Crystal	Case	Functional	Remark	log10 of the unblocked reaction probability per gas-surface encounter at 300 °C (no blocking by the layer)
the reaction (CH3)3CNH2* → CH3C(CH2)(CH3)NH2* + H* on Ru(0001) precovered with 1.3 cod per nm²	1.59 nm² cell, cod: 1,5-cyclooctadiene	harmonic transition-state theory on RPBE//rev-vdW-DF2	any barrier to entering the layer is left out; may be too fast, as any rise to the separated fragments isn't counted	-12.0
reaction AlH3(N(CH3)3)* → AlH2(N(CH3)3)* + H* on Rh(111) precovered with 1.9 acac per nm²	1.57 nm² cell, acac: acetylacetonate	harmonic transition-state theory on optB88-vdW//rev-vdW-DF2	the same calculation in rev-vdW-DF2 missed its lab check on clean surfaces' barriers; may be too fast, as any rise to the separated fragments isn't counted	0.0
scission of Si₃H₈* into SiH₃SiH₂* and SiH₃* on Si-terminated WSi₂ (112) in its tetragonal form, precovered with 6.4 Br atoms per nm²	A = 1.24 nm²	harmonic transition-state theory on r²SCAN+rVV10//rev-vdW-DF2	the same calculation in rev-vdW-DF2 missed its lab check on clean surfaces' barriers; the layer has a lower arrangement that the search missed; the surface itself rearranges; the layer rearranges into a higher form than its reference, and a lower one may exist; DFT didn't follow the whole path	-17.3
reaction MoHCp(CO)3* → MoHCp(CO)2* + CO* on Mo(110) precovered with 11.4 H per nm²	A = 1.75 nm²	harmonic transition-state theory on r²SCAN+rVV10//rev-vdW-DF2	the same calculation in rev-vdW-DF2 missed its lab check on clean surfaces' barriers; the saddle has no imaginary mode on a rigid slab; DFT didn't follow the whole path; the saddle is mainly another motion than the bond's breaking; may be too fast, as any rise to the separated fragments isn't counted	0.0
the reaction SiH2I2* → SiH2I* + I* on Si-terminated TaSi2(10-12) precovered with 7.9 Br per nm²	1.53 nm² cell	harmonic transition-state theory on rev-vdW-DF2	this method missed its lab check on clean surfaces' barriers; the layer has a lower arrangement that the search missed; the surface itself rearranges; the layer rearranges into a higher form than its reference, and a lower one may exist; may include a further rebuilding of the surface; only an estimate, as no saddle converged	-22.8
reaction Ru(CO)4* → Ru(CO)3* + CO* on Ru/Si-terminated CsCl-type RuSi(110) precovered with 4.1 CO per nm²	A = 0.97 nm²	harmonic transition-state theory on rev-vdW-DF2	this method missed its lab check on clean surfaces' barriers; the barrier may be too high, as the path starts above the reactants' lowest state; the saddle has no imaginary mode on a rigid slab; may be too fast, as any rise to the separated fragments isn't counted	0.0
elementary step Al(CH₃)₂Cl* → Al(CH₃)₂* + Cl* on the Al/Ni-terminated NiAl(110) surface precovered by 3.0 Me-amd nm⁻²	1.64 nm² cell, Me-amd: N,N'-dimethylacetamidinate	harmonic transition-state theory on RPBE//rev-vdW-DF2	may be too fast, as any rise to the separated fragments isn't counted	-36.7
the reaction Ir(hfac)(CO)2* → Ir(hfac)(CO)* + CO* on Ir(111) precovered with 5.6 NH per nm²	1.61 nm² cell, hfac: hexafluoroacetylacetonate	harmonic transition-state theory on RPBE//rev-vdW-DF2	the layer has a lower arrangement that the search missed; the barrier may be too high, as the path starts above the reactants' lowest state; counts from the reactant's rearranged layer; the top may be too high, as its layer is in a higher form than the reactant's; the search may have missed a lower arrangement of the layer; may be too fast, as any rise to the separated fragments isn't counted	-9.0
the reaction SiH4* → SiH3* + H* on Ni/Si-terminated NiSi(111) precovered with 1.9 (Cp) per nm²	1.54 nm² cell	harmonic transition-state theory on r²SCAN+rVV10//rev-vdW-DF2	the same calculation in rev-vdW-DF2 missed its lab check on clean surfaces' barriers; the surface itself rearranges; any barrier to entering the layer is left out	0.0
the reaction SiHCl3* → SiCl3* + H* on Si-terminated tetragonal MoSi2(112) precovered with 14.5 F per nm²	1.24 nm² cell	harmonic transition-state theory on rev-vdW-DF2	this method missed its lab check on clean surfaces' barriers; the layer has a lower arrangement that the search missed; the surface itself rearranges; the layer rearranges into a higher form than its reference, and a lower one may exist; may include a further rebuilding of the surface; may be too fast, as any rise to the separated fragments isn't counted	-14.8
reaction AlCl3* → AlCl2* + Cl* on Al-terminated γ-TiAl(110) precovered with 8.8 Cl per nm²	A = 1.37 nm²	harmonic transition-state theory on RPBE//rev-vdW-DF2	the layer has a lower arrangement that the search missed; the surface itself rearranges; the layer rearranges into a higher form than its reference, and a lower one may exist; the search may have missed a lower arrangement of the layer; may include a further rebuilding of the surface; the layer is metastable; only an estimate, as no saddle converged; may be too fast, as any rise to the separated fragments isn't counted	-27.1
Si₃H₈* → SiH₃SiHSiH₃* + H* on O-precovered, Si-terminated Mo₃Si(110) (17.0 O/nm²)	A = 1.35 nm²	harmonic transition-state theory on rev-vdW-DF2	this method missed its lab check on clean surfaces' barriers; the layer has a lower arrangement that the search missed; the saddle has no imaginary mode on a rigid slab; the surface itself rearranges; counts from the reactant's rearranged layer; the top may be too high, as its layer is in a higher form than the reactant's; the search may have missed a lower arrangement of the layer; may include a further rebuilding of the surface; may be too fast, as any rise to the separated fragments isn't counted	-13.0
the reaction RuCl2(CO)3* → RuCl(CO)3* + Cl* on Al-terminated RuAl(100) precovered with 1.9 CH3CH(CH2)CH3 per nm²	1.07 nm² cell	harmonic transition-state theory on optB88-vdW//rev-vdW-DF2	the same calculation in rev-vdW-DF2 missed its lab check on clean surfaces' barriers; no saddle was found on the path; may be too fast, as any rise to the separated fragments isn't counted	0.0
AlI₃(ad) → AlI₂(ad) + I(ad) on Al/Rh-terminated RhAl(110) precovered with PF₃ at 3.0 × 10¹⁴ cm⁻²	A = 1.01 nm²	harmonic transition-state theory on r²SCAN+rVV10//rev-vdW-DF2	the same calculation in rev-vdW-DF2 missed its lab check on clean surfaces' barriers; the layer rearranges into a higher form than its reference, and a lower one may exist; no saddle, as the path falls straight to the products; may be too fast, as any rise to the separated fragments isn't counted	0.0
reaction Ti(N(CH3)2)2Cl2* → Ti(N(CH3)2)Cl2* + N(CH3)2* on Si-terminated C54-TiSi2(111) precovered with 7.3 CH3 per nm²	A = 1.36 nm²	harmonic transition-state theory on RPBE//rev-vdW-DF2	the layer has a lower arrangement that the search missed; the surface itself rearranges; counts from the reactant's rearranged layer; the top may be too high, as its layer is in a higher form than the reactant's; may include a further rebuilding of the surface; a lower path, on which other bonds change too, may exist; may be too fast, as any rise to the separated fragments isn't counted	-63.1
reaction ScCp2Cl* → Sc(cyclo[CCHCHCHCH])CpCl* + H* on Al/Sc-terminated Al3Sc(111) precovered with 10.3 H per nm²	A = 2.03 nm²	harmonic transition-state theory on r²SCAN+rVV10//rev-vdW-DF2	the same calculation in rev-vdW-DF2 missed its lab check on clean surfaces' barriers; any barrier to entering the layer is left out; may be too fast, as any rise to the separated fragments isn't counted	-5.8